Computed values

Within PBE, the (110) surface of Ta in Im-3m (4.7 Å film) is found to have a surface energy of 2.4 J/m2. Experimentally, Ta (Im-3m) has a mean surface energy of 2.5 J/m² (at the melting point).

Within PBE, monoclinic Ta₂WMo₂ (100) in C2/m, No. 12 (13.1 Å film) is found to have a surface energy of 3.0 J/m2.

wolframite-type scandium tantalate (010) (5.7 Å film) was studied in MACE-MPA-0 (machine-learned potential), where its surface energy equals 0.7 J/m2.

Within optB88-vdW, orthorhombic RuNi₃ (100) in Pmmn, No. 59 (8.2 Å film) (remark: doubtful: it includes the strain energy of another functional's geometry) is found to have a surface energy of 2.3 J/m2.

trigonal Ga₂NAs (112̄0) in P3m1, No. 156 (3.6 Å film) was studied in PBE, where its surface energy equals 0.0 J/m2.

tetragonal ordered InP₀.₆As₀.₄ (100) in I4̄m2, No. 119 (6.4 Å film) was studied in PBE, where its surface energy equals 0.6 J/m2.

trigonal TaGeSi (0001) in P3₂12, No. 153 (11.1 Å film) was studied in PET-OMat-S (machine-learned potential), where its surface energy equals 1.7 J/m2.

Within LDA, tetragonal TiNbRu₂ (110) in P4/mmm, No. 123 (4.3 Å film) (remark: doubtful: it includes the strain energy of another functional's geometry) is found to have a surface energy of 2.6 J/m2.

The (100) surface of AgAl3 in C2/m (9.6 Å film) was studied in PBE, where its surface energy equals 0.6 J/m2.

Within AM05, orthorhombic PtPdSi₂ (100) in Pmn2₁, No. 31 (8.8 Å film) (remark: doubtful: it includes the strain energy of another functional's geometry) is found to have a surface energy of 1.6 J/m2.

Within PBEsol, the (110) surface of zinc-blende GaAs in F-43m (6.1 Å film) (remark: doubtful: it includes the strain energy of another functional's geometry) is found to have a surface energy of 0.7 J/m2. In experiments on the (110) surface of GaAs (F-43m), the surface energy is 0.73 J/m² (single crystal, (110) face, indentation bend fracture).

tetragonal LiNiP (100) in P4/nmm, No. 129 (9.3 Å film) was studied in PBE, where its surface energy equals 0.9 J/m2.

Within RPBE, the (110) surface of chalcopyrite CuGaSe2 in I-42d (4.0 Å film) (remark: doubtful: it includes the strain energy of another functional's geometry) is found to have a surface energy of 0.2 J/m2.

Within EAM (force field), monoclinic ordered W₀.₅Mo₀.₅ (001) in P2₁/m, No. 11 (15.4 Å film) is found to have a surface energy of 3.1 J/m2.

tetragonal Hf₃CN₂ (110) in I4/mmm, No. 139 (11.4 Å film) was studied in PET-OMAD-S (machine-learned potential), where its surface energy equals 1.6 J/m2.

Within Buckingham (force field), titanium dioxide-II (100) in Pbcn, No. 60 (11.3 Å film) is found to have a surface energy of 2.4 J/m2. In experiments on TiO2 (rutile, P42/mnm), the mean surface energy is 2.2 J/m² (surface enthalpy).